Computed values

tetragonal WMo4C3 in I4/mcm; DFT-PBEsol; calculated band gap: 0.0 eV
orthorhombic Zr2N2Te in Immm, (001) in-plane biaxial strain of +3%; DFT-HSE06; calculated band gap: 0.8 eV
orthorhombic Si3GeC4 in Amm2, P = 6 GPa; DFT-HSE06; distance from C to its farthest first-shell neighbor: 1.973 Å; relative change in volume ΔV/V_0: -2.712 %
rhombohedral LiLaTi2O6 in R3; DFT-r2SCAN; average electron effective mass: 1.25 mₑ